First-principles data

Task: estimate the one-shot HSE06 on r2SCAN+rVV10 orbitals and geometries result for an m-Hf0.5Zr0.5O2 (-111) slab in vacuum (P21/c, 6 cation layers) (Hf and Zr in alternate planes, bare, doped with 1 Ta for Hf and 1 N for O per 44 Å² cell, dopants in the outermost cation layer) (remark: not checked against measurements).
Answer: incorporation energy of Ta from monoclinic TaON, with monoclinic HfO2 as by-product 0.052 eV per Ta

Q: What does DFT-PBEsol give for barium and niobium co-doped ZrO2, antipolar orthorhombic phase (Pbca), at 3.12% and 6.25% of cation sites, respectively (stress-free, one quasi-random Zr29Nb2BaO64 cell) (remark: not checked against measurements)?
A: The relative energy with respect to the ferroelectric Pca2_1 phase is -12.5 meV per formula unit.

Q: What does rev-vdW-DF2 give for an ordered monolayer of the phosphonic acid C12H27O3P (R-PO(OH)2 → RPO3H* + H*, R = dodecyl, H* on a surface anion) on unpassivated (110) face of rutile-structured SnO2 (3.11 molecules per nm², 2 per cell) (remark: sensitive to the slab's thickness; a proton has passed between the heads, so the equation gives their average form)?
A: The n(gauche) for the tail bonds is 0 per cell, the number of adsorbate–surface bonds averaged over the molecules is 1.5 per molecule and the mean d(O_mol–Sn_surf) is 2.10 Å.

Task: estimate the LAK on r2SCAN geometries result for a Zn atom (bonded to 4 O at 1.92 to 2.05 Å) in amorphous phase of In-Ga-Zn-O with 2:1:3 cation stoichiometry (defect-free, quenched sample 6) (remark: such values missed their lab check; a learned potential made the glass).
Answer: ⁶⁷Zn NMR quadrupolar coupling parameter C_Q 15.3 MHz

Task: estimate the DFT (r2SCAN) result for an In atom (bonded to 5 O; 2.64 Å from the defect) at interstitial H (charge +1; as a hydroxyl; nearest metals In at 2.6 Å, Ga at 2.7 Å, In at 2.7 Å, In at 3.3 Å and In at 3.4 Å) in amorphous In-Ga-Zn oxide (In:Ga:Zn = 10:1:1) (remark: such values missed their lab check, which had only other elements; a learned potential made the glass; includes a lasting rearrangement of the glass; the sign means little, as η is near 1).
Answer: ¹¹⁵In quadrupole coupling C_Q (eQV_zz/h) 205 MHz and EFG asymmetry parameter η 0.91

Task: estimate the transition-state theory on ωB97M-V//r2SCAN+rVV10 result for the reaction O-Sb(NMe2)2* + H → O-Sb(NMe2)(NMeCH2)* + H2 (hydrogen abstraction by a radical; following O-H* + Sb(NMe2)3 → O-Sb(NMe2)2* + HNMe2; the grafted Sb is bonded to one O of the surface) on α-cristobalite SiO2(101) with 4.9 single silanols per nm² (1.63 nm² cell) (remark: not checked against measurements).
Answer: log10 of the gas-surface reaction rate in s⁻¹ per free site at a reactant gas pressure of 1 Torr and 100 °C 2.7, log10 of the gas-surface reaction rate in s⁻¹ per free site at a reactant gas pressure of 1 Torr and 200 °C 3.2, log10 of the gas-surface reaction rate in s⁻¹ per free site at a reactant gas pressure of 1 Torr and 300 °C 3.6 and log10 of the gas-surface reaction rate in s⁻¹ per free site at a reactant gas pressure of 1 Torr and 400 °C 3.8

Q: What does HSE06 on r2SCAN geometries give for thallium-doped 4H-SiC (P6_3mc) with [Tl_Si] = 7.6×10²⁰ cm⁻³ (1.56% of that sublattice) (periodic array of neutral dopants, site beside 4 C (hexagonal), at the undoped r2SCAN lattice, site symmetry 3m, no spin-orbit coupling) (remark: not checked against measurements)?
A: The theoretical band gap of the pristine host is 3.136 eV.

Q: What does PBEsol at r2SCAN's lattice give for N on O's site next to Ta on Hf's site in HfO2 (Pca21) (charge +1, at a 3-fold site of O, C1 symmetry)?
A: The N–Ta bond length at the defect is 1.987 Å.

Q: What does rev-vdW-DF2 give for CH2CN* on NiSi(010) (Ni/Si termination, cell with b < a < c) (remark: this method missed its lab check)?
A: The formation energy taking CH4(g), NH3(g) and H2(g) as reference states is 2.27 eV.

Q: What does HISS + one-dimensional multiphonon theory with HSE06 coupling give for Fe on B's site in BN (F-43m) (net spin 0 μB at charge +1 and 1 μB at charge 0, in a metastable form at charge 0) (remark: a lower electronic state was found; other routes probably dominate; such values missed their lab check badly, and real capture can be far faster)?
A: The hole trapping cross-section at room temperature, direct multiphonon mechanism, trap charge 0 before capture is 3.8e-20 cm².

Q: What does hybrid DFT (HSE06) give for an O vacancy with 2 neighboring O replaced by 2 N, near the a-SiO2/a-InGaZnO4 interface (3.3 Å into the amorphous InGaZnO4 from interface 1) (remark: one site in one model; this method missed its lab check)?
A: The Fermi-contact term A_iso for N-14, atom of highest spin density, q = +3 is 33.4 MHz.

Q: What does r2SCAN+rVV10 give for 4H-SiC(000-1), with one H on each top C atom, after adsorbing 4.1 HCl per nm² (0.98 nm² cell) (remark: a rebuilt layer, which a real surface needn't reach; on the hexagonally stacked one of this polytype's two terraces)?
A: The pre-modification mean Bader charge, lifted surface Si bonded to 3 added Cl is 2.91 e, the final mean Bader charge on lifted surface Si with 3 bonds to added Cl is 2.95 e, the mean intact Si–C back-bond length prior to modification for a raised surface Si atom that binds 3 added Cl is 1.873 Å and the d_avg of uncleaved silicon–carbon back bonds once the surface is modified (lifted surface Si carrying 3 added Cl) is 1.854 Å.

Task: estimate the DFT (r2SCAN) result for Ga incorporated on the Hf sublattice adjacent to an O monovacancy in ordered Hf0.5Zr0.5O2 (Pc) (on the O site with 2 Hf + 1 Zr neighbours at a mean 2.11 Å, net spin 1 μB at charge +2 and 0 μB at charge +1) (remark: one charge would lose its carrier to a band).
Answer: mass-weighted displacement ΔQ between charge states +2 and +1 2.90 amu^½ Å and peak atomic displacement for the +2/+1 charge-state pair 0.22 Å

Q: What does PBEsol on r2SCAN geometries give for Ir migration by the vacancy mechanism in Mo3Si (Pm-3n) (on Mo's site, paired with a vacancy of Mo) (remark: the same calculation in r2SCAN missed its lab check; an upper bound)?
A: The diffusion activation energy at constant vacancy concentration is 2.15 eV.

Task: estimate the HSE06-D3//r2SCAN+rVV10 result for acetylacetone (enol) adsorbed on bare α-Al2O3(1-102) (coverage 0.82 per nm², intact) (remark: at best metastable, as a reacted form is lower in r2SCAN+rVV10).
Answer: E_ads (negative for stable adsorption) -2.10 eV

Task: estimate the RPBE//r2SCAN+rVV10 result for the etch step (*Ge)Si(OH)3 + HCl(g) → *GeH + SiCl(OH)3(g) (HCl breaking the last Si-Ge back bond) on Ge(111), with one H on each top Ge atom (1.25 nm² cell) (remark: r2SCAN+rVV10 missed its lab check on barriers).
Answer: activation energy from the adsorbed state 1.37 eV, transition-state energy relative to the separated reactants 1.31 eV and activation energy of the reverse reaction starting from the adsorbed products 2.00 eV